Computed values

[r2SCAN+rVV10] fluorinated monoclinic HfO₂(1̄11) with a surface F density of 18.3 × 10¹⁴ cm⁻², surface F atom (bonded to 2 Hf; 3.1 Å below the adsorbate-free surface's top heavy atom) beside intact adsorbed TaCl5, coverage = 0.76/nm2 (remark: the surface is metastable, as it has a lower form; partly dissociated, with a bond stretched by over 18%; a bond of the surface opens): shortest F–Hf bond = 2.06 Å, length of the longest fluorine–hafnium bond = 2.07 Å